Calculated properties

Task: estimate the r²SCAN result for Y2RhAs (Amm2).
Answer: Y 4d partial density of states at the Fermi level per eV per Y atom 0.092, Rh 4d partial density of states at the Fermi level per eV per Rh atom 0.12, As 4s partial density of states at the Fermi level per eV per As atom 0.004 and As 4p partial density of states at the Fermi level per eV per As atom 0.069

Task: estimate the r²SCAN result for BaFeN3 (Cmcm).
Answer: volume per atom 15.2 Å³ per atom

Task: estimate the r2SCAN+rVV10 result for SbSeF (P3m1).
Answer: number of electrons in occupied 5s states per Sb atom 1.9, occupied Sb 5s band center relative to the valence band maximum -7.67 eV, number of electrons in occupied 5p states per Sb atom 1.8, occupied Sb 5p band center relative to the valence band maximum -3.61 eV, number of electrons in occupied 4p states per Se atom 4.4 and occupied Se 4p band center relative to the valence band maximum -2.48 eV

Task: estimate the r²SCAN result for La2Mn3RhP4 (P-4m2).
Answer: number of electrons in occupied 5d states per La atom 2.2, number of electrons in occupied 4f states per La atom 0.2, occupied La 4f band center relative to the Fermi level -2.17 eV, number of electrons in occupied 3d states per Mn atom 5.6, occupied Mn 3d band center relative to the Fermi level -3.38 eV and number of electrons in occupied 4d states per Rh atom 8.4

Q: What does HSE give for cubic perovskite CsMnCl3?
A: The largest absolute integrated magnetization in any Mn atomic sphere is 4.49 Bohr magnetons.

Task: estimate the HSE result for KPaOS2 (P4/mmm).
Answer: theoretical smallest direct band-gap energy Eg,dir 2.45 eV, theoretical band gap with SOC 2.20 eV and theoretical spin-orbit-corrected direct band-gap energy 2.20 eV

Q: What does r2SCAN+rVV10 give for BiAuO3 (Pnma)?
A: The ΔHf is -0.77 eV/atom.

Q: What does HSE give for Ni2CoSe4 (Imma)?
A: The theoretical electronic band gap is 0.00 eV.

Q: What does r2SCAN+rVV10 give for C19H13IN2O2 (P21)?
A: The electron effective mass for density of states calculations is 13 m_0, the NC (300 K) is 1.1e+21 cm^-3, the energy separation between the two lowest conduction bands is 0.00 eV, the effective mass of a hole (m*h) is 6.4 m_0, the density-of-states mass md* for holes is 8.3 m_0 and the Nv at room temperature is 6e+20 cm^-3.

Q: What does r²SCAN give for AgCd2AlS4 (I-42m)?
A: The energy above the hull (EAH) is 0.0 meV atom⁻¹, the cohesive energy is 3.41 eV/atom and the theoretical density is 4.35 g/cm^3.

Q: What does r²SCAN give for Ba3Cu2Ga4 (P-6m2)?
A: The NN Cu–Cu separation is 2.52 Å, the distance between the nearest copper and gallium atoms is 2.52 Å, the NN Ga–Ga separation is 2.52 Å, the distance between the nearest barium and copper atoms is 3.38 Å and the distance between the nearest barium and gallium atoms is 3.52 Å.

Q: What does r2SCAN+rVV10 give for TbFe(CN)6·4H2O (Cmcm)?
A: The effective hole mass parallel to b is 3.3 m_0 and the hole mass along the a-axis is 5.9 m_0.

Task: estimate the r²SCAN result for Ba4GaNbO8 (P21/c).
Answer: effective hole mass parallel to b 8.9 m_0, mh* (3° from a*) 10 m_0 and effective mass of holes at 3° to the c-axis 34 m_0

Q: What does r2SCAN+U give for Ca2MnO4 (Pbam)?
A: The number of electrons in occupied 3d states per Mn atom is 4.8, the occupied Mn 3d band center relative to the valence band maximum is -3.47 eV, the number of electrons in occupied 2p states per O atom is 5.2 and the occupied O 2p band center relative to the valence band maximum is -1.87 eV.

Task: estimate the r²SCAN result for Ca2Ir2In3 (C2/m).
Answer: D(EF) with spin-orbit interaction 0.46 per eV per atom

Task: estimate the HSE result for In2Te3 (C2/m).
Answer: theoretical electronic band gap 1.27 eV
As measured, In2Te3 (F-43m) has a band gap of 1.0 eV (298 K).

Q: What does r²SCAN give for pyrite-type PdSb2?
A: The L* is 84, the CIELAB a* is 1, the CIE 1976 b* coordinate is 0.00 and the CIELAB chroma is 1.

Q: What does r²SCAN give for Sr4Pd3Sn (Pmm2)?
A: The shear modulus of elasticity is 14.5 GPa, the Young's modulus of elasticity is 38.4 GPa, the ν is 0.33, the theoretical density is 5.52 g/cm^3, the bulk modulus under hydrostatic loading is 36.6 GPa and the A^U is 0.37.

Q: What does r²SCAN give for Sr2CaPd9 (R-3m)?
A: The C11 is 161 GPa, the C12 is 84.5 GPa, the C13 is 75.8 GPa, the C33 is 169 GPa, the C44 is 34.1 GPa and the C14 is 5.4 GPa.

Q: What does r²SCAN give for BaMg4Sn8 (I4/mmm)?
A: The ρ × λ (worst axis) is 16.4 ×10⁻¹⁶ Ω m².

Task: estimate the HSE result for C6H8Br2O2S (P-1).
Answer: theoretical smallest direct band-gap energy Eg,dir 4.33 eV and theoretical band gap with SOC 4.31 eV

Task: estimate the r2SCAN+rVV10 result for PdVSe4 (C2/m).
Answer: number of electrons in occupied 4d states per Pd atom 8.7, occupied Pd 4d band center relative to the Fermi level -3.99 eV, number of electrons in occupied 3d states per V atom 3.7, occupied V 3d band center relative to the Fermi level -2.05 eV, number of electrons in occupied 4p states per Se atom 4.4 and occupied Se 4p band center relative to the Fermi level -3.11 eV

Q: What does r²SCAN give for La5Co2Te (I4/mcm)?
A: The La 5d partial density of states at the Fermi level per eV per La atom is 0.77, the La 4f partial density of states at the Fermi level per eV per La atom is 0.093, the Co 3d partial density of states at the Fermi level per eV per Co atom is 0.56, the Te 5s partial density of states at the Fermi level per eV per Te atom is 0.019 and the Te 5p partial density of states at the Fermi level per eV per Te atom is 0.11.

Q: What does r2SCAN+rVV10 give for C13H13CuKN2O3S (P-1)?
A: The energy above the hull (EAH) is 183 meV atom⁻¹, the cohesive energy is 4.89 eV/atom and the theoretical density is 1.81 g/cm^3.

Task: estimate the r²SCAN result for Rb3Bi(AsO4)2 (P-3m1).
Answer: electron effective mass for density of states calculations 0.61 m_0, NC (300 K) 1.2e+19 cm^-3, energy separation between the two lowest conduction bands 1.50 eV, effective mass of a hole (m*h) 1.4 m_0, density-of-states mass md* for holes 2.1 m_0 and Nv at room temperature 7.7e+19 cm^-3

Q: What does r²SCAN give for Pd6Cu2Si (P42/mnm)?
A: The ρ × λ (worst axis) is 21.5 ×10⁻¹⁶ Ω m².

Q: What does r²SCAN give for In5Ga2Sn4 (C2/m)?
A: The D(EF) with spin-orbit interaction is 0.42 per eV per atom.

Task: estimate the r²SCAN result for Rh2AuGe4 (R-3m).
Answer: number of electrons in occupied 4d states per Rh atom 8.4, occupied Rh 4d band center relative to the Fermi level -3.02 eV, number of electrons in occupied 5d states per Au atom 9.5, occupied Au 5d band center relative to the Fermi level -5.19 eV, number of electrons in occupied 4s states per Ge atom 1.5 and occupied Ge 4s band center relative to the Fermi level -8.83 eV

Q: What does r²SCAN give for Bi2CoO5 (C2/c)?
A: The avg. spin mag. moment per Co (own + induced) is 3.86 Bohr magnetons.

Task: estimate the r²SCAN result for CrFe2Zn (Cmm2).
Answer: number of electrons in occupied 3d states per Cr atom 5.3, occupied Cr 3d band center relative to the Fermi level -2.01 eV, number of electrons in occupied 3d states per Fe atom 6.8, occupied Fe 3d band center relative to the Fermi level -2.60 eV, number of electrons in occupied 3d states per Zn atom 9.9 and occupied Zn 3d band center relative to the Fermi level -7.74 eV

Q: What does r²SCAN give for Hf2PdSi2 (C2/m)?
A: The C44 is 112 GPa, the C55 is 101 GPa, the C66 is 104 GPa, the C15 is 4.0 GPa, the C25 is 7.3 GPa and the C35 is 3.0 GPa.

Task: estimate the r²SCAN result for BaAu2Zn2 (I4/mmm).
Answer: plasma frequency 5.17 eV, RMS Fermi velocity 7.59 ×10⁵ m/s, ρ0λ product 15.1 ×10⁻¹⁶ Ω m², ħω_p,min 4.09 eV, maximum Drude plasma frequency 5.64 eV and ρλ product along the best axis 12.8 ×10⁻¹⁶ Ω m²